First-principles data

## La3Mn4O24Sr5W4 (P1)
r²SCAN+U results
mean Bader atomic volume of strontium: 15.9 Å^3
mean Bader atomic volume of lanthanum: 17.9 Å^3
mean Bader atomic volume of manganese: 9.5 Å^3
mean Bader atomic volume of tungsten: 9.2 Å^3
mean Bader atomic volume of oxygen: 13.1 Å^3